Simulation summary

crystal & case & functional & remark & result \\
\hline
amorphous SiO₂ (4.1 OH per nm²) that has undergone O-H* + MoO₂Br₂ → O-MoO₂Br* + HBr & reaction MoO2Br* + H2 → MoHOBr(OH)*, 1.45 nm² slab cell, gas phase at 10 Pa & transition-state theory on ωB97M-V//r2SCAN+rVV10 & not checked against measurements; a lower path may exist; one patch of a glass that a learned potential made; the product can fall back, so it assumes a further step that takes 1 s; the slab has a lower form; with estimated vibrations & log10 of the net rate per site in s⁻¹, ignoring competing reactions (150 °C) -14.9; log10 of the net rate per site in s⁻¹, ignoring competing reactions (250 °C) -11.6; log10 of the net rate per site in s⁻¹, ignoring competing reactions (350 °C) -10.9; log10 of the net rate per site in s⁻¹, ignoring competing reactions (450 °C) -11.0 \\
4H-silicon carbide & interstitial W atom (Wᵢ), overall spin moment 1 μB when the defect charge is +3, 0 μB when it is +2 & HSE06 & - & mass-weighted displacement ΔQ between the charge states (+3/+2) 1.73 amu^½ Å; largest displacement of an atom between the charge states (+3/+2) 0.11 Å \\